Compound & System & Method & Remark & Spacing between cation layers 13 and 14 (counted from the polarization's positive face) [Å] & Spacing between cation layers 14 and 15 (counted from the polarization's positive face) [Å] & Spacing between cation layers 15 and 16 (counted from the polarization's positive face) [Å] \\
\hline
free-standing (101) slab of polar orthorhombic (Pca21) ZrO$_2$ with 16 cation layers & without surface passivation, polar axis along [001], surfaces designated by the film's polarization as cut & r2SCAN+rVV10 & not checked against measurements; the film left that phase as it relaxed, and what it became depends on the search & 1.758 & 2.053 & 1.499 \\